Calculated properties

We ran DFT-r2SCAN on K₂NaP (Fm3̄m, no. 225) and found that its mean electron effective mass is 0.14 m_e.

We ran DFT-HSE06 on Ag₂MgSiTe₄ (I4̄, no. 82) and found that its mean electron effective mass is 0.15 m_e.

When As₂In₃P (Imm2, no. 44) is calculated with DFT-r2SCAN, the mean electron effective mass is 0.03 m_e.

When PbS₄Sn₂Zn (Cm, no. 8) is calculated with DFT-HSE06, the mean electron effective mass is 0.39 m_e.

When K₂PbS₃SeTh (Pm, no. 6) is calculated with rev-vdW-DF2, the mean electron effective mass is 0.83 m_e.

When Al₂Ca₂S₂Se₃ (P3̄m1, no. 164) is calculated with MGGAC, the mean electron effective mass is 0.28 m_e.

When As2SSe2 (R-3m) is calculated with r²SCAN+D3(BJ), the mean electron effective mass is 0.15 m_e.

We ran PBEsol+D3(BJ) on In2GaAlSb2P2 (P1) and found that its mean electron effective mass is 0.05 m_e.

When F₆SnSr (Fm3̄m, no. 225) is calculated with HLE17, the mean electron effective mass is 1.01 m_e.

We ran DFT-PBEsol on Ca2TaNO3 (Cmcm) and found that its mean electron effective mass is 0.27 m_e.

We ran DFT-PBEsol on BCl₂O₃RbZn₂ (R32, no. 155) and found that its mean electron effective mass is 0.48 m_e.

We ran r²SCAN+D3(BJ) on Cl₂Xe (I4/mmm, no. 139) (remark: doubtful) and found that its mean electron effective mass is 0.98 m_e.

When GaSe₂Y (Pm, no. 6) is calculated with DFT-r2SCAN, the mean electron effective mass is 0.45 m_e.

We ran r²SCAN+D4 on CuAlSeS (Pm) and found that its mean electron effective mass is 0.69 m_e.

We ran DFT-PBEsol on SeTe₆Zn₇ (R3m, no. 160) and found that its mean electron effective mass is 0.11 m_e.

We ran DFT-r2SCAN on Cs₂LiNaO₄Zn₂ (Cm, no. 8) and found that its mean electron effective mass is 0.34 m_e.

When Cd₃PbS₃Te (P3m1, no. 156) is calculated with HISS, the mean electron effective mass is 0.30 m_e.

We ran DFT (LDA) on InGa3Al4Sb8 (R3m) (remark: doubtful: the gap is so narrow that the bands may be inverted) and found that its mean electron effective mass is 0.04 m_e.

When AlHPRb (P6₃mc, no. 186) is calculated with TASK, the mean electron effective mass is 0.39 m_e.

When CdNa₂Se₂ (P3m1, no. 156) is calculated with DFT-r2SCAN, the mean electron effective mass is 0.14 m_e.

When KBrF2 (P63/mmc) is calculated with DFT (LDA), the mean electron effective mass is 0.95 m_e.

We ran DFT (LDA) on LiTaPtHg (F-43m) and found that its mean electron effective mass is 2.31 m_e.

We ran DFT (LDA) on Al₂AsP (C2/m, no. 12) (remark: doubtful) and found that its mean electron effective mass is 0.18 m_e.

When BrCdCl₅Fr₂Mn (Cm, no. 8) is calculated with r²SCAN+rVV10, the mean electron effective mass is 0.80 m_e.